DFT results

| Crystal | Space group | System | Theory | Remark | σ_ideal in hydrostatic tension (true stress, first peak) [GPa] | Mean linear engineering strain at peak stress [%] | Theoretical strength σth as a fraction of the triaxial elastic modulus 3B |
|---|---|---|---|---|---|---|---|
| cubic NbN | Fm-3m, cubic | hydrostatic tensile loading | DFT (r2SCAN) | not checked against measurements; in r2SCAN the structure is unstable, or nearly so, even before it's strained; earlier instabilities weren't tested | 53.0 | 16 | 0.055 |